First-principles data

With PBEsol, we obtain for diffusion of the pair of substitutional Ti and a vacancy on Al sites along the Σ3 (112)[1-10] symmetric tilt grain boundary in CsCl-type RhAl (remark: not checked against measurements) a segregation energy relative to the same defect in bulk RhAl (negative = favourable) of -0.02 eV.